{"formula": "TaPt(101) surface", "sg": "P4/mmm", "case": "d_slab = 9.2 Å", "xc": "HSE12s", "electronic DOS in a window of about ±0.2 eV centered on the Fermi energy [states/eV per atom]": 0.648}
{"formula": "TiTa6W5", "sg": "Immm", "case": "neutral titanium on the tungsten site (site 1 of 3), 24 atoms per supercell", "xc": "GGA-PBEsol", "electronic DOS in a window of about ±0.4 eV centered on the Fermi energy [states/eV per atom]": 0.972}